DFT results

r2SCAN predicts that GaAlAs2 (space group P-4m2) in which Mg replaces 6.25% of the Al atoms (6.8×10²⁰ cm⁻³) (ordered alloy, periodic array of neutral dopants, at the undoped r2SCAN lattice, no spin-orbit coupling) (remark: not checked against measurements) has a number of free holes per dopant atom of 1.

r2SCAN+rVV10 gives polar orthorhombic (Pca21) HfO2 with S on 3.12% of the anion sites (stress-free, Hf32O62S2 cell, uniform polarization reversal through the tetragonal structure) (remark: the tetragonal structure is distorted) an average anion displacement relative to the cations of 0.642 Å and a path-averaged dynamical charge of the anion of -1.94 e.